Simulation summary

When a lead substitutional on hafnium (PbHf) in baddeleyite-type HfO$_{2}$ (in the q = 0 charge state) is calculated with r2SCAN meta-GGA (remark: such values missed their lab check, which had only other elements; the frozen core may make Hf's shifts 10 to 20% too large), the initial-state Hf 4f binding-energy shift from the perfect crystal (one atom 3.3 Å from the defect's centre) is -0.05 eV, the initial-state Hf 4f binding-energy shift from the perfect crystal (one atom 3.5 Å from the defect's centre, the lower in value of 2 sorts there) is -0.08 eV, the initial-state Hf 4f binding-energy shift from the perfect crystal (mean over 4 atoms 3.5 Å from the defect's centre, the higher in value of 2 sorts there) is -0.02 eV and the initial-state Hf 4f binding-energy shift from the perfect crystal (one atom 3.6 Å from the defect's centre) is -0.05 eV.